Simulation summary

Compound	Space group	System	Theory	Remark	Energy of substitution [eV]
Sr2ZnTe2F2	P-4m2	cobalt at the zinc position, on 1 of 4 sublattice sites	DFT (PBEsol)	-	1.65
Li3Tl	Fm-3m	cadmium at the thallium position, on 1 of 8 sublattice sites	PET-MAD-S 1.6 (machine-learned potential)	-	0.26
Cd3HgSe2Te2	Pm	chlorine at the selenium position (next to 3 Cd and 1 Hg), on 1 of 8 sublattice sites	MACE-MPA-0 (machine-learned potential)	-	-0.44
In3Ga2Te5	C2/m	mercury at the gallium position, on 1 of 6 sublattice sites	r2SCAN meta-GGA	-	0.06
TiN3Cl3	P-1	sulfur at the chlorine position (site 2 of 3), on 1 of 12 sublattice sites	DFT-LDA	doubtful: it includes the strain energy of another functional's geometry	2.77
Y2Cu7Al	P-4m2	iron at the copper position (site 2 of 5), on 1 of 28 sublattice sites	r2SCAN+rVV10	-	0.69
PdNi2Si4	R-3m	gallium at the silicon position (9-fold site), on 1 of 16 sublattice sites	DFT (PBEsol)	-	0.01
CoNi5Ge2	Pbam	Si substituting for Ge, 1 in 8	DFT-LDA	doubtful: it includes the strain energy of another functional's geometry	-0.99